DFT (PBEsol) gives face-centered cubic gold a K<sub>0</sub> of 177 GPa. Experiment gives it a bulk modulus of 173.2 GPa (fcc, 293 K).
revPBE gives ordered W<sub>0.5</sub>Mo<sub>0.5</sub>N in P3m1 a K<sub>0</sub> of 275 GPa.
MACE-MPA-0+D3(BJ) (machine-learned potential) predicts that Au<sub>4</sub>LaKO<sub>8</sub> in I-4 has a K<sub>0</sub> of 90 GPa.
EAM (force field) predicts that Al<sub>4</sub>Mg<sub>3</sub> in C2/m (remark: doubtful: it relaxed to a cell whose proportions differ from the given one's by over 8%) has a K<sub>0</sub> of 52 GPa.